Sc3Au2Cu (P-3m1, #164) by GGA-PBEsol => density of electronic states g(E) within roughly 0.4 eV on either side of the Fermi level 0.828 states/eV per atom, Hill-averaged shear modulus G_H 39.16 GPa, VRH-averaged elastic modulus E 105.1 GPa, elastic constant C11 172.6 GPa, elastic constant C12 86.23 GPa, elastic constant C13 76.39 GPa
Mg2Sc2Li (I4/mmm), +3% biaxial strain in the (100) plane, other dimensions held by GGA-PBEsol => density of electronic states g(E) within roughly 0.2 eV on either side of the Fermi level 1.093 states/eV per atom, E(ε) − E(0) 10.73 meV atom⁻¹, mean in-plane stress σ_∥ (positive = tensile) 2.559 GPa
MgHg2Zn3Te6 (P3m1, #156) by SevenNet-l3i5 (machine-learned potential) (remark: without LO-TO splitting) => highest phonon wavenumber at q = 0 (without LO–TO splitting) 239 cm-1
Hf2Ni2Au (P4/mbm) by HISS => theoretical band gap E_g 0.00 eV